Simulation summary

* Ca2Pt2Ge(11-1) (#15), terminated by CaGe over Pt: DFT (r2SCAN) surface energy γ 0.9 J m-2